Simulation summary

According to PBEsol with spin–orbit coupling, CaPtIn2 (space group Cmcm) has an energy below which phonons contribute half of the electrical resistivity at 77 K of 10 meV.
According to r2SCAN, VWMo2 (space group Fm-3m) has an energy below which phonons contribute half of the electrical resistivity at 77 K of 23 meV.
At the r2SCAN level, Y6S5 (space group C2/m) shows an energy below which phonons contribute half of the electrical resistivity at 77 K of 14 meV.
According to r2SCAN, Zr2SnC MAX phase (space group P63/mmc) has an energy below which phonons contribute half of the electrical resistivity at 77 K of 12 meV.